{"compound": "amorphous mixed oxide of indium, gallium and zinc in the atomic proportions 1:3:2", "system": "O atom (bonded to 1 In and 2 Ga; 3.74 Å from the defect) (the lower in shift of 2 such) at interstitial H (charge +1; as a hydroxyl; nearest metals Ga at 2.4 Å, In at 2.5 Å, In at 2.5 Å, Zn at 2.7 Å and Ga at 2.9 Å)", "method": "r²SCAN", "remark": "not checked against measurements; a learned potential made the glass; without the cell's charged background, about 0.2 eV higher per unit of positive charge; with the core hole its sign may differ", "initial-state O 1s binding-energy shift (relative to its element's mean in the defect-free film) [eV]": 0.04, "initial-state O 1s binding-energy shift (relative to the same atom without the defect) [eV]": -0.05}
{"compound": "gallium nitride (GaN)", "system": "pair made of Cd substituting for Ga and B substituting for Ga, charge 0, spin 1/2, about C1 symmetry, nucleus: Ga with 4 N at 1.94 to 2.00 Å, 3.28 Å from the atom with the most spin", "method": "DD-PBE0 on HSE06 geometries", "quadrupole coupling eQVzz/h of ⁶⁹Ga [MHz]": 7.20, "net spin on the atom (in its Voronoi cell) [electrons]": -0.002}
{"compound": "amorphous Ga2O3", "system": "Ga atom (bonded to 4 O; 3.80 Å from the defect) at interstitial H (charge -1; as a hydroxyl; nearest metals Ga at 2.5 Å, Ga at 2.5 Å, Ga at 2.7 Å, Ga at 3.2 Å and Ga at 3.2 Å)", "method": "LAK on r2SCAN geometries", "remark": "such values missed their lab check; a learned potential made the glass; metals trap two of the electrons", "quadrupole coupling C_Q of ⁷¹Ga [MHz]": 16.4}
{"compound": "hexagonal lanthanum oxide", "space_group": "P-3m1, no. 164", "system": "Co substituting for La, total magnetization (μB): 4 for q = 0, 3 for q = -1", "method": "HSE", "remark": "the host also self-traps holes; such values missed their lab check", "emission width at 0 K (hole capture at charge -1) [eV]": 0.53}
{"compound": "bare AlN(10-10)", "system": "C atom (in C9H17N2Zr; bonded to 3 H and N; one of 4 alike) of reacted ZrCp(NMe2)3 (split into C9H17N2Zr (on Al and N) and C2H6N (on Al)), coverage 0.59 per nm²", "method": "r2SCAN+rVV10", "remark": "other products may be lower", "shortest bond length C-H [Å]": 1.08, "longest bond length C-H [Å]": 1.10, "bond length C-N [Å]": 1.49, "height above the adsorbate-free surface's top heavy atom [Å]": 2.8}
{"compound": "SiI3CH3(ads) → SiI2CH3(ads) + I(ads) on C54-TiSi2(131) (Si/Ti termination, a < b < c)", "method": "RPBE//rev-vdW-DF2", "remark": "it probably has a faster way to split; further bonds break past the saddle", "energy of the transition state relative to the gas-phase reactant [eV]": -0.89}
{"compound": "HfO2 film on the GaN(0001) substrate", "system": "Hf atom (bonded to 4 O at 2.07 to 2.12 Å and 3 N at 2.42 to 2.61 Å; 2.6 Å from the defect's centre; 0.8 Å into the amorphous HfO2 from the interface at the N face (000-1) of GaN) at an N dangling bond (backed by three Ga) (charge -1; 0.9 Å into the GaN from the interface at the N face (000-1) of GaN) in a stack", "method": "PBEsol ΔSCF on HSE06 geometries", "remark": "atoms' shifts narrowly missed their lab check; one small model of the interface; the frozen core made Hf's shifts 21% too large in test molecules", "core-level Hf 4f binding-energy shift (relative to the same atom without the defect) [eV]": -0.16, "initial-state part of the Hf 4f shift (relative to the same atom without the defect) [eV]": -0.14, "final-state (screening) part of the Hf 4f shift (relative to the same atom without the defect) [eV]": -0.02}
{"compound": "sinoite (disilicon dinitride oxide)", "system": "Sc substituting for Si, charge -1, atom: N with 2 Si at 1.66 Å and 1 Sc at 2.00 Å, 2.0 Å from the defect", "method": "r²SCAN", "Bader charge of N (ground state) [e]": -2.18, "change in the Bader charge of N (from the perfect crystal) [e]": 0.13}
{"compound": "magnesium oxide (MgO)", "system": "interstitial Cr diffusion, path: the lowest for long-range travel, charge +1", "method": "GGA-PBEsol", "remark": "the supercell may bias an open shell's anisotropy; not checked against measurements", "slope of the migration barrier with tensile biaxial strain in the (001) plane (minimum over orientations) [meV/%]": -276, "slope of the migration barrier with tensile biaxial strain in the (001) plane (maximum over orientations) [meV/%]": 125, "slope of the migration barrier with tensile strain under uniaxial stress along [110] (minimum over orientations) [meV/%]": -166, "slope of the migration barrier with tensile strain under uniaxial stress along [110] (maximum over orientations) [meV/%]": 59}
{"compound": "amorphous mixed oxide of indium, gallium and zinc in the atomic proportions 3:1:1", "system": "O atom (bonded to 1 In and 2 Ga; 2.79 Å from the defect) at an O vacancy holding one H (charge +1; as H on metal; the missing O was bonded to 2 In and 1 Ga; nearest metals Ga at 1.8 Å, In at 2.1 Å, In at 2.6 Å, In at 3.2 Å and In at 3.7 Å)", "method": "r²SCAN", "remark": "not checked against measurements; a learned potential made the glass; without the cell's charged background, about 0.2 eV higher per unit of positive charge; with the core hole its sign may differ", "initial-state O 1s binding-energy shift (relative to its element's mean in the defect-free film) [eV]": -0.24, "initial-state O 1s binding-energy shift (relative to the same atom without the defect) [eV]": 0.10}
{"compound": "SnCl4 adsorbed on the clean m-HfO2(-111) surface", "system": "0.76 intact molecules per nm²", "method": "r2SCAN+rVV10", "net Bader charge on the adsorbate [e]": -0.15, "vacuum level shift on adsorption [eV]": 0.31}
{"compound": "gaseous RhCp(CO)(PMe3)", "system": "name: carbonyl(cyclopentadienyl)(trimethylphosphine)rhodium", "method": "G0W0@ωB97X-D3(BJ)//ωB97X-D3(BJ)", "remark": "not checked against measurements", "binding energy of occupied level 1 (counted from the highest, with levels of like energy grouped) [eV]": 6.6, "binding energy of occupied level 2 (counted from the highest, with levels of like energy grouped) [eV]": 7.4, "binding energy of occupied level 3 (counted from the highest, with levels of like energy grouped) [eV]": 8.2, "binding energy of occupied level 4 (counted from the highest, with levels of like energy grouped) [eV]": 8.7, "binding energy of occupied level 5 (counted from the highest, with levels of like energy grouped) [eV]": 9.1, "binding energy of occupied level 6 (counted from the highest, with levels of like energy grouped) [eV]": 9.7}